Calculated properties

AgErPb (101̄0) surface (No. 189), terminated by half a layer of AgErPb, with Ag beneath by r2SCAN -> Δz of surface Er (positive away from the slab center) -0.24 Å, Δz of surface Ag (positive away from the slab center) -0.40 Å, Δz of surface Pb (positive away from the slab center) 0.46 Å
CuGdO₂ (112̄0) surface (No. 166), CuGdO2-terminated, with CuGdO2 beneath by r2SCAN -> surface energy γ 1.03 J m⁻²
Ba₄Bi₂O (1 0 3) surface (No. 107), Bi-terminated, with 2 Ba beneath, from the bulk band edges by HSE06 -> VBM depth below vacuum 4.32 eV
Pt₂SiTb (1 0 1) surface (No. 62), Tb-terminated, with Tb and Pt₂Si beneath by r2SCAN -> surface energy γ 1.43 J m⁻²
P₂S₈Zn₃ (No. 118) by r2SCAN -> enthalpy of formation -0.58 eV atom⁻¹
γ-Y2Si2O7 (P21/c), interstitial Si, in the growth that favours it most by r2SCAN with HSE06 band edges (remark: further charges may be stable) -> midgap formation energy 3.44 eV
IrS₂ (No. 62), Br on the S site, site 4c at 0.49 0.25 0.72, in the growth that favours it most by r2SCAN with HSE06 band edges (remark: further charges may be stable) -> midgap formation energy 1.21 eV
Sb₁.₇₅Bi₀.₂₅Se₃ (No. 62), configurationally random alloy by r2SCAN+rVV10 -> enthalpy of formation -0.31 eV atom⁻¹
Bi2(SeO3)2(SeO4) (C2/c), interstitial H by r2SCAN with HSE06 band edges -> charge-state transition level (+1/-1) referenced to the VBM 2.37 eV, charge-state transition level (+1/-1) under the CBM 2.62 eV
Ba3MoN4 (Pbca), neutral Mo vacancy, Mo-rich by r2SCAN -> E_form 6.35 eV
Ba₆F₂₆Mg₇ (1 2 3) surface (No. 71), terminated by half a layer of F, with F, 2 F, F, half a layer of F and MgF₅ beneath, from the bulk band edges by HSE06 -> electron affinity (EA) 0.33 eV
Cu₂O₂Sr (No. 141), neutral missing Cu atom, Cu-rich by r2SCAN -> E_form 0.96 eV
LaO₆PdSb (0001) surface (No. 163), terminated by half a layer of La, with 3 O beneath, from the bulk band edges by r2SCAN -> VBM depth below vacuum 4.58 eV
La2MgTiO6 (P21/c), La vacancy by r2SCAN with HSE06 band edges (remark: further charges may be stable) -> charge-state transition level (+2/+1) referenced to the VBM 0.95 eV, charge-state transition level (+2/+1) under the CBM 3.99 eV, charge-state transition level (+1/-2) referenced to the VBM 1.08 eV, charge-state transition level (+1/-2) under the CBM 3.86 eV, charge-state transition level (-2/-3) referenced to the VBM 1.24 eV, charge-state transition level (-2/-3) under the CBM 3.70 eV
beta-N₄Si₃, Ge on the Si site next to interstitial H by HSE06 -> charge-state transition level (+1/-1) referenced to the VBM 3.02 eV, charge-state transition level (+1/-1) under the CBM 2.76 eV
MoSi2-type PdZr₂ (0 0 1) surface, Pd-terminated, with Zr beneath by r2SCAN -> workfunction 4.50 eV